{"formula": "zinc-blende BP", "sg": "F-43m", "case": "+2% uniaxial deformation along [110]", "xc": "HSE06 hybrid DFT", "theoretical E_gap [eV]": 1.74, "observed": "unstrained BP (F-43m): band gap = 2.1 eV"}